Computed values

## fluorite-type PtSn$_2$, Lu dopant on a Sn site, 1 in 16
TM results
density of states within about 0.4 eV of the Fermi energy: 0.358 states/eV per atom